{"compound": "(101) face of alpha-cristobalite SiO2 carrying 4.9 hydroxyls per square nanometre as single silanols", "system": "surface O atom (bonded to Si, and to Si of the adsorbate; 0.3 Å below the adsorbate-free surface's top heavy atom) beside the adsorbed product of the step O-SiH3* + O3 → O-SiH2(OOOH)* (earlier: SiH3(NiPr2) binds at O-H and loses NiPr2 as HNiPr2), surface concentration Γ = 0.61 nm⁻²", "method": "PBEsol ΔSCF on r2SCAN+rVV10 geometries", "remark": "its lab check passed, but had no case like this; the product may have lower forms", "oxygen 1s ionisation energy referred to the adsorbate-free surface's vacuum level after calibration against a single measured line [eV]": 538.05, "O 1s binding energy shift relative to the substrate peak [eV]": 0.11}